DFT results

DFT (r2SCAN) predicts that monoclinic KCr5S8 in C2/m has a rms displacement along one axis at 0 K (K) of 0.080 Å, a rms displacement along one axis at 0 K (Cr) of 0.042 Å and a rms displacement along one axis at 0 K (S) of 0.048 Å. PBEsol+SOC gives hexagonal Ti3Ir2Ga3 in P-62m a highest phonon energy of 42 meV. DFT (r2SCAN) predicts that TmCuAl in P-62m has a plasma energy of 4.3 eV, a root mean square Fermi speed of 0.47 ×10⁶ m/s, a states of both spins at Fermi level of 0.57 per eV per atom, an electron phonon coupling lambda of 0.39, a transport electron phonon coupling of 0.42 and a phonon energy below which half of the transport coupling lies of 12 meV. DFT (r2SCAN) gives monoclinic TbMoO4F in P21/c (temp. 300 K) a median free path (heat carriers) of 26 nm, a median speed (heat carriers) of 2.3 km/s and a median lifetime (heat carriers) of 9.2 ps.